HSE06-D3(BJ)//r2SCAN+rVV10 gives the etch step (*O)SiF(CH3)2 + HF(g) + H2O(g) → *OH + H2O(g) + SiF2(CH3)2(g) (HF breaking the last Si-O back bond, with H2O as the proton's relay) on α-cristobalite SiO₂(101) slab terminated by 4.9 single Si–OH groups per nm² of surface (supercell cross-section 1.63 nm²) (remark: not checked against measurements) a total binding energy of the two coadsorbed reactants relative to the free molecules and surface (negative if bound) of -1.32 eV, an energy of the separated products relative to the separated reactants of 0.07 eV, an energy of the adsorbed products relative to the separated reactants of -1.18 eV and an energy required to desorb both gaseous products of 1.26 eV.